According to OFR2, rhombohedral ordered Ir3Te1.5S0.5 [No. 146] (remark: doubtful: it includes the strain energy of another functional's geometry) has an excess enthalpy over a mechanical mixture of R32 Ir3Te2 and R32 Ir3S2 of 26.18 meV/atom.